Calculated properties

Formula, Case, Functional, Remark, Result
amorphous In-Ga-Zn oxide (In:Ga:Zn = 10:1:1), nearest metal to an H on metal at an O vacancy holding one H (charge +1), r²SCAN ΔSCF, not checked against measurements; a learned potential made the glass, scatter (1σ) of the core-level In 3d binding-energy shift (over 15 sites where that is In) 0.17 eV
amorphous In-Ga-Zn oxide (In:Ga:Zn = 2:1:3), "O atom (bonded to 1 In, 1 Ga and 1 Zn; 2.93 Å from the defect) at interstitial H (charge -1; as H on metal; nearest metals Zn at 1.6 Å, Zn at 1.7 Å, Ga at 2.5 Å, Zn at 2.5 Å and Ga at 3.0 Å)", r2SCAN, "not checked against measurements; a learned potential made the glass; usually not the lowest form at this charge; without the cell's charged background, about 0.2 eV higher per unit of positive charge; with the core hole its sign may differ", initial-state O 1s binding-energy shift (relative to its element's mean in the defect-free film) -0.17 eV; initial-state O 1s binding-energy shift (relative to the same atom without the defect) 0.01 eV